Simulation summary

Pd-Zn compound Pd3Zn7 [C2/m, #12] | r2SCAN | shear modulus G: 37.3 GPa | tensile modulus: 102 GPa | Poisson ratio: 0.37 | mass per unit volume: 9.25 g/cc | bulk modulus B: 133 GPa | elastic anisotropy (universal index): 3.5
V6GeSi [Pm-3, #200] | r2SCAN | Curie point T_c: 11 K | mean-field ordering temperature: 21 K | paramagnetic Curie–Weiss temperature: 21 K | magnon bandwidth: 93 meV
Nb2RhAu2 [Immm] | r2SCAN | shear modulus G: 52.2 GPa | tensile modulus: 144 GPa | Poisson ratio: 0.38 | mass per unit volume: 13.7 g/cc | bulk modulus B: 201 GPa | elastic anisotropy (universal index): 8.9
LaMnRuGe2 (lanthanum manganese ruthenium germanide) [I-4m2, #119] | HSE06 | calculated VBM–CBM gap: 0.00 eV
LaInS2 (lanthanum indium sulfide) [P63/mmc, #194] | r2SCAN+rVV10 | in-plane electron effective mass m*_ab: 0.78 mₑ | electron effective mass along the c axis: 0.83 mₑ
Mn2P4O13 [C2/c, #15] | r2SCAN+U+rVV10 | average volume per atom: 12.8 Å^3/atom
Sc4C2BiP [P-6m2, #187] | r2SCAN | elastic constant C11: 184 GPa | elastic constant C12: 84.4 GPa | elastic constant C13: 40.2 GPa | elastic constant C33: 201 GPa | elastic constant C44: 52.5 GPa
Mg-Nb-Co compound Mg3NbCo8 [P3m1, #156] | r2SCAN | logarithmic volume derivative of the magnetic moment: 0.95 | bulk modulus B: 139 GPa
La2MgRh4Sb3 [P-4m2] | r2SCAN | electronic density of states at the Fermi level N(E_F): 0.54 per eV per atom
MgFeAs2O7 [P21/c, #14] | r2SCAN+U | conduction-band effective mass at 12° from the normal to the (001) plane: 0.41 mₑ | electron effective mass at 12° from the a axis: 0.43 mₑ | b-axis electron effective mass: 0.47 mₑ
Ti-In-Sn compound Ti4InSn [C2/m, #12] | r2SCAN (remark: metallic, and in good metals electrons carry most of the heat) | K/G: 1.78 | P-wave velocity V_P: 5.65 km s⁻¹ | shear wave velocity: 3.20 km s⁻¹ | mean sound speed: 3.56 km s⁻¹ | Debye characteristic temperature: 403 K | κ_L,min: 0.97 W/(m K)
Zr2Ir3Si (zirconium iridium silicide) [R-3m, #166] | r2SCAN | elastic constant C11: 442 GPa | elastic constant C12: 145 GPa | elastic constant C13: 146 GPa | elastic constant C33: 424 GPa | elastic constant C44: 75.1 GPa | elastic constant C14: 1.9 GPa